{"formula": "ScCu2Ga contact to 4H-SiC(0001)", "xc": "r²SCAN", "energy per unit interface area [J m⁻²]": 1.11}
{"formula": "HfRh3 contact to ZnO(10-10)", "xc": "r²SCAN", "energy per unit interface area [J m⁻²]": 0.69}
{"formula": "Pmmn Cu3Al(001) on F-43m GaP(110)", "xc": "r2SCAN+rVV10", "remark": "this method failed a lab check: work of separation", "separation work [J m⁻²]": 1.44}
{"formula": "Fm-3m PbSe(110) on P63/m Ba4Ta2O9(0001)", "xc": "r2SCAN+rVV10", "separation work [J m⁻²]": 0.78, "shortest interatomic distance across the interface [Å]": 2.31, "interface dipole [eV]": 2.98}
{"formula": "ScSn2 on GaAs(001)", "xc": "r²SCAN", "energy per unit interface area [J m⁻²]": -0.08}
{"formula": "Zr5Si3 contact to Si(110), with interfacial Be", "xc": "r2SCAN with HSE06 band edges", "remark": "this method failed its lab check", "ΦBn [eV]": 0.67, "ΦBp [eV]": 0.45}
{"formula": "Cu3Al(001) [Pmmn] on top of Ti3Al(0001) [P6_3/mmc]", "xc": "r2SCAN+rVV10", "separation work [J m⁻²]": 3.72, "shortest interatomic distance across the interface [Å]": 2.48, "work function difference (Cu3Al minus Ti3Al) [eV]": 0.46}
{"formula": "Ta3Ag electrode on a-Al2O3", "xc": "r²SCAN", "remark": "a learned potential made the glass", "vacuum work function of the separated metal slab [eV]": 3.858, "unrelaxed work of separation [J m⁻²]": 1.638}
{"formula": "ZnS(100) [F-43m] on a CaMnO3(010) [Pnma] substrate", "xc": "r2SCAN+rVV10 with HSE06 band edges", "ΔEv (ZnS relative to CaMnO3) [eV]": 1.12, "ΔEc (ZnS relative to CaMnO3) [eV]": 2.61}
{"formula": "tellurium replacing silicon at the interface of C54 TiSi2(010) on Si(001)", "case": "0.67×10¹⁴ cm⁻²", "xc": "r²SCAN", "remark": "a nearly equal site gives another shift; an idealized interface; this method failed its lab check", "change in n-type Schottky barrier height (doped − undoped) [eV]": 0.00}
{"formula": "interface between Pd(001) and SrO-terminated SrTiO3(001)", "xc": "r2SCAN+rVV10", "interfacial distance [Å]": 2.38}
{"formula": "PtTe2/Mo0.25W0.75Te2 heterobilayer", "xc": "r2SCAN+rVV10 with HSE06 band edges", "remark": "this method failed a lab check: barrier for holes", "ΔEv (Mo0.25W0.75Te2 relative to PtTe2) [eV]": -0.352}
{"formula": "Fm-3m Au(111) on P63/mcm Zr5Si3(0001)", "xc": "r2SCAN+rVV10", "separation work [J m⁻²]": 3.86, "shortest interatomic distance across the interface [Å]": 2.45, "work function difference (Au minus Zr5Si3) [eV]": 2.26}
{"formula": "Ba3SnO(110) [Pm-3m] on top of MgSc2S4(110) [Fd-3m]", "xc": "r2SCAN+rVV10", "shortest interatomic distance across the interface [Å]": 1.91, "interface dipole [eV]": -2.37}
{"formula": "SiC(110) [F-43m] on a PbTi3O7(100) [P2_1/m] substrate", "xc": "r2SCAN+rVV10 with HSE06 band edges", "ΔEv (SiC relative to PbTi3O7) [eV]": 0.73, "ΔEc (SiC relative to PbTi3O7) [eV]": -0.33}
{"formula": "Na contact to CdSe(0001)", "xc": "r²SCAN", "energy per unit interface area [J m⁻²]": -2.87}